DFT results

Calculations on Ag2InGaTe4 [I-4] with DFT-HSE06 yield a volume of 33 Å³ per atom. Calculations on ScOCl [R-3m] with r2SCAN+rVV10 yield a computed least direct gap of 4.72 eV.